DFT results

With DFT-LDA, we obtain for Ta3W2 (C2/m) an average DOS within approximately ±0.2 eV of the Fermi level of 0.822 states/eV per atom.
With DFT-LDA, we obtain for Hf3Fe2Cu (P4/mmm) an average DOS within approximately ±0.2 eV of the Fermi level of 0.636 states/eV per atom.
With r2SCAN meta-GGA, we obtain for NbW2Se4Te2 (P3m1) an average DOS within approximately ±0.2 eV of the Fermi level of 0.499 states/eV per atom.
With SCAN, we obtain for TiMoCN (R3m) an average DOS within approximately ±0.2 eV of the Fermi level of 0.364 states/eV per atom and an average Fermi velocity of 5.490 10⁵ m/s.
With r2SCAN-L, we obtain for MoPd8 (I4/mmm) (remark: doubtful: the average over energy may be far from the value at the Fermi level itself, and can even change the other way) an average DOS within approximately ±0.2 eV of the Fermi level of 0.867 states/eV per atom.
Calculations on Sn2SiPTe2 (P-4m2) with HSEsol yield an average DOS within approximately ±0.2 eV of the Fermi level of 0.449 states/eV per atom.
Calculations on Ti3HfCN3 (P4/mmm) (+3% [110] uniaxial strain) with r2SCAN+SOC yield an average DOS within approximately ±0.2 eV of the Fermi level of 0.389 states/eV per atom.
With DFT (PBEsol), we obtain for TaAu3 (Fm-3m) an average DOS within approximately ±0.2 eV of the Fermi level of 0.407 states/eV per atom and an average Fermi velocity of 5.897 10⁵ m/s.